Computed values

Q: What does r²SCAN give for the (110) surface plane of RhCuAl$_{2}$ (Cmme)?
A: The surface formation energy is 1.69 J/m².

Task: estimate the r²SCAN result for CoNi$_{3}$Pd$_{2}$ (C2/m).
Answer: formation energy from the elements 0.06 eV atom⁻¹

Q: What does B3LYP give for Pt7GaO15F (R3)?
A: The average volume per atom is 10.1 Å3/atom.

Q: What does HSE06 give for BeSb2O6 (P42/mnm)?
A: The calculated direct gap E$_{g}$^dir is 3.60 eV, the calculated electronic band gap E$_{g}$ with SOC included is 3.61 eV, the mass per unit volume is 6.31 g/cc and the decomposition energy ΔE$_{d}$ (compound minus competing phases) is 25 meV atom⁻¹.

Task: estimate the r2SCAN+rVV10 result for Cs$_{3}$BC$_{7}$ (R$\bar{3}$m).
Answer: calculated bandgap 0.00 eV

Task: estimate the r²SCAN result for YB$_{4}$ (P4/mbm).
Answer: shear modulus 149 GPa and tensile modulus 352 GPa
When it is measured, the Young's modulus is 350 GPa.

Task: estimate the r²SCAN result for Ca$_{4}$SiS$_{2}$ (Cmmm) (remark: the magnetic order is undecided).
Answer: largest local moment 0.04 μB, magnetization 0.03 T and absolute spin polarisation at the Fermi level 57 %

Q: What does r²SCAN give for Zr$_{3}$PbB$_{5}$ (P$\bar{3}$m1)?
A: The average volume per atom is 12.9 Å3/atom.

Q: What does r²SCAN give for KBaSr$_{2}$CdAsS$_{3}$ (Pm)?
A: The formation energy from the elements is -1.76 eV atom⁻¹.

Q: What does r²SCAN give for Ti$_{4}$N$_{5}$ (I4/m)?
A: The shear modulus is 169 GPa and the tensile modulus is 409 GPa.

Task: estimate the HSE06 result for BeWO4 (P63mc).
Answer: formation energy from the elements -2.38 eV atom⁻¹

Q: What does HSE06 give for Ba$_{2}$HgWO$_{6}$ (I4/m)?
A: The calculated bandgap is 3.38 eV.